- AcRuGe (I41md, #109): r²SCAN formation energy -0.53 eV/atom
- MoTeO6 (R-3, #148): r²SCAN+D4 formation energy -1.49 eV/atom
- half-Heusler ThNiSn: r²SCAN+rVV10 formation energy -0.73 eV/atom
- cesium hydroxide (Pnma, #62): r²SCAN formation energy -1.38 eV/atom [measured: CsOH (Cmcm): formation enthalpy = -417 kJ/mol (298 K)]